First-principles data

Within HSE06, the Sc_Hf–Ta_Hf pair in monoclinic hafnium oxide (charge +1, spin 1/2, about C1 symmetry, nucleus: O with 2 Hf at 2.14 to 2.24 Å and 1 Sc at 2.19 Å, with the most spin) is found to have a principal component of A(¹⁷O) with the smallest absolute value of 77.3 MHz, a ¹⁷O A-tensor eigenvalue of intermediate magnitude of 77.9 MHz, a ¹⁷O principal hyperfine coupling constant (largest in magnitude) of -289 MHz and a core spin-polarisation contribution to A_iso(¹⁷O) of 104 MHz. Within HSE06, Y on Al's site next to interstitial O in α-Al2O3 (space group R-3c) (charge +1, spin 1/2, about C1 symmetry, nucleus: O with 3 Al at 1.85 to 1.98 Å and 1 Y at 2.31 Å, 3.34 Å from the atom with the most spin) is found to have a principal component of A(¹⁷O) with the smallest absolute value of -4.25 MHz, a ¹⁷O A-tensor eigenvalue of intermediate magnitude of -4.32 MHz, a ¹⁷O principal hyperfine coupling constant (largest in magnitude) of -29.0 MHz and a core spin-polarisation contribution to A_iso(¹⁷O) of 6.64 MHz.